DFT results

Formula & Symmetry & System & measured & Theory & Remark & Result \\
\hline
MnRu2Sb & Fm-3m & - & - & HISS & - & density of states N(E) averaged over approximately EF ± 0.2 eV 0.255 states/eV per atom; degree of spin polarisation around EF 48.85 %; isotropic shear modulus μ (Hill approximation) 127.5 GPa; VRH Young's modulus 320.7 GPa; elastic stiffness c11 378.1 GPa; elastic stiffness c12 141.8 GPa \\
BaSiP2O8 & C2/m & -0.8% biaxial strain in the (001) plane & - & DFT-HSE06 & - & computed Eg 7.4 eV \\
rhombohedral LaSiO & R-3m & - & - & mBJ & - & mh* (harmonic average over directions) 1.762 mₑ; median energy of optical excitations 3.973 eV \\
Hf2TaMoS8 & P3m1 & - & - & rVV10 & - & atomic volume 21 A^3/atom \\
monoclinic ordered FeSi0.5Ge0.5 & P21 & - & FeSi0.5Ge0.5 (alloy, P213): saturation moment per atom 0.1 μB (polycrystal, spontaneous moment) & DFT-r2SCAN & - & net spin moment 0.6 μ_B/atom \\
Ca3NiMnO6 & R-3c & - & - & TASK & not the ground state & net spin moment 0.5 μ_B/atom \\
tetragonal In2VAsO8 & I-4 & - & - & CHGNet 0.3.0 (machine-learned potential) & - & elastic stiffness c44 22.69 GPa; Poisson's ratio νH in the Hill approximation 0.378; aggregate compressional wave velocity VP 5.342 km/s; transverse acoustic velocity vT in polycrystalline form 2.368 km/s; ΘD (elastic) 353.4 K \\
orthorhombic Cr2RuPt & Pmmm & - & - & DFT-PBEsol & - & atomic volume 13 A^3/atom \\